DFT results

When S at the Σ7 (321)[-111] symmetric tilt grain boundary in fcc Ir (one solute atom per 0.83 nm²) is calculated with r²SCAN (remark: this method missed its lab check), the energy change on moving the solute from a substitutional site in bulk Ir to the most stable segregation site is -2.04 eV.